First-principles data

GaN (Ge knock-on, strain −2%) was studied in VASP (LDA), where its minimum electron energy for atomic displacement equals 588 keV, its E_FP equals 12.6 eV, its activation barrier for pair recombination equals 1.11 eV and its pair relaxation volume ΔV_rel equals 16.8 Å³.
vanadium monosulfide (Pmmn, No. 59) was studied in r2SCAN+rVV10, where its net magnetic moment μ equals 0.00 μ_B/atom.
GaCuPt2 (Fm-3m, No. 225) was studied in PBE, where its average volume per atom equals 14.4 Å³/atom.
GaSe doped to 10^18 cm⁻³ with beryllium and grown at 600 °C with the anion chemical potential a fraction 1 of the way from the anion-poor to the anion-rich limit was studied in VASP (PBEsol) (remark: in holes, at the solubility limit), where its log10 of the doping limit per cubic centimeter equals 16.91.
gallium monochloride (C2/m, No. 12) was studied in r2SCAN+rVV10, where its m_h* along the heaviest direction equals 26.42 mₑ, its energy separation to the next band at the valence band maximum equals 2.84 eV, its minimum CB to CB+1 separation ΔE_min around the CBM equals 0.74 eV, its minimum splitting between the top two valence bands near the VBM equals 2.75 eV, its absolute CBM offset between spin channels equals 0.00 eV and its abs(E_v↑ − E_v↓) equals 0.00 eV.
Within the study of a defect (r2SCAN+rVV10, against HSE06's band edges), the As_Se defect in copper zinc silicon selenide (Pnma, No. 62) is found to have a ΔH_f of the defect at E_F = E_VBM + E_g/2 in its most favorable growth limit of 0.39 eV.
TaLaNaKO5 (P4/nmm, No. 129) was studied in r2SCAN, where its density equals 5.51 g/cc, its energy above the convex hull of competing phases equals -22 meV per atom and its energy of cohesion equals 6.11 eV atom⁻¹.
Y2O2Te (P-3m1) was studied in HSE06, where its calculated band-gap energy equals 1.47 eV.
RhCu3Cl6 (R3, No. 146) was studied in PBEsol, where its net magnetic moment μ equals 0.00 μ_B/atom.
The (0001) surface of CuPtPd (P-3m1, No. 164) was studied in RPBE, where its O adsorption energy (RPBE) equals 1.60 eV, its ΔE_ads(OH) at the RPBE level equals 1.08 eV and its ΔE_O* − ΔE_OH* from RPBE equals 0.52 eV.
lithium oxybromide antiperovskite was studied in an optimally tuned hybrid (PBE-based, with a spin-orbit correction), where its calculated difference between the minimum direct gap and the fundamental gap with the optimally tuned hybrid functional equals 0.00 eV.
dilute Tl in Cu (300 °C, −0.5 GPa) was studied in PBEsol energies in the five-frequency model (remark: positive pressure is hydrostatic tension), where its Arrhenius activation energy of the solute diffusivity equals 1.80 eV.
Within r2SCAN+rVV10, strontium chloride (P-421m, No. 113) is found to have a net magnetic moment μ of 0.00 μ_B/atom.
Within PBE, AcPo (Fm-3m, No. 225) is found to have a density of 8.96 g/cc, an energy of cohesion of 4.21 eV atom⁻¹ and a D(E_F) of 0.73 per eV per atom.
Within r2SCAN+rVV10, the (0001) surface of ZrAg2Cl6 (P-31m, No. 162) is found to have a surface energy of 0.10 J m-2.
Al2AcLaO6 (Fm-3m, No. 225) was studied in r2SCAN, where its formation energy from the elements equals -3.60 eV atom⁻¹.
Within PBEsol, Ba3Al2Si2 (Immm) is found to have a formation energy from the elements of -0.39 eV atom⁻¹.
LaNi2Ga3 (P6/mmm) was studied in r2SCAN, where its density equals 7.83 g/cc, its energy above the convex hull of competing phases equals 44 meV per atom, its energy of cohesion equals 4.19 eV atom⁻¹ and its D(E_F) equals 0.54 per eV per atom.
Within HSE06, LiNaIBr (P3m1, No. 156) is found to have a calculated direct band gap of 5.03 eV, a density of 2.86 g/cc and an energy above the convex hull of competing phases of 39 meV per atom.
The (111) surface of Be2PtPd (Fm-3m, No. 225) was studied in PBE, where its vacuum work function equals 4.74 eV.
tungsten dinitride (P-6m2, No. 187) was studied in r2SCAN+rVV10, where its net magnetic moment μ equals 0.00 μ_B/atom.
Within r2SCAN, Ni2SmSi2 (I4/mmm, No. 139) is found to have a formation energy from the elements of -0.85 eV atom⁻¹.
Within r2SCAN, Ag2AcLu (Fm-3m, No. 225) is found to have a density of 9.58 g/cc, an energy of cohesion of 3.60 eV atom⁻¹ and a D(E_F) of 0.548 per eV per atom.
Within r2SCAN, B4AsP3 (P3m1, No. 156) is found to have a net magnetic moment μ of 0.00 μ_B/atom.
Within PBEsol, a 10 µm thick 2H-SiC layer with a doping concentration of 3 × 10¹⁵ cm⁻³ is found to have an energy relative to the constituent binaries of 0.6 meV per atom.
Within r2SCAN+rVV10, Cs2Pt3Ge4 (Ibam) is found to have a density of 7.92 g/cc, an energy of cohesion of 4.44 eV atom⁻¹ and a D(E_F) of 0.14 per eV per atom.
Within r2SCAN (on a learned potential's structures, which DFT didn't relax again where its forces were small, with any size correction from that potential's own relaxations), quartz-type gallium orthophosphate (ion: Cu, by: interstitial, directions: 1) is found to have an activation energy for interstitial copper hopping of 0.21 eV.
(Li, Ag)-codoped CuBr (10^16.4 and 10^18.4 cm⁻³, respectively) grown at 200 °C with anion share 1 under a hydrogen partial pressure of 10^−3 bar and post-annealed at 200 °C was studied in VASP (PBEsol with hybrid band edges) (remark: hydrogen from H2 or its compound with the anion, whichever gives it the lower chemical potential), where its log10 p (cm^-3) equals 15.55, its log₁₀(compensating charge density/cm⁻³) equals 19.28 and its supersaturation of the dopant equals -0.277 eV.
Bi2Ge6O15 (P63/m) was studied in r2SCAN, where its density equals 5.16 g/cc, its energy above the convex hull of competing phases equals 57 meV per atom and its energy of cohesion equals 4.74 eV atom⁻¹.
TlRbO2 (P63/mmc, No. 194) was studied in HSE06, where its calculated band-gap energy equals 2.13 eV.
lead(IV) oxide (P-3m1, No. 164) was studied in r2SCAN+rVV10, where its barrier height for layer gliding equals 13.15 meV Å⁻² and its energy barrier for interlayer sliding at the more resistant gap if two exist equals 13.15 meV Å⁻².
Se on Br's site in MgInBr3 (Pnma) was studied in r2SCAN+rVV10, against HSE06's band edges, where its acceptor ionisation energy (E_A − E_V) equals 1.15 eV and its deepest defect transition level, from the nearer of the VBM and CBM equals 1.15 eV.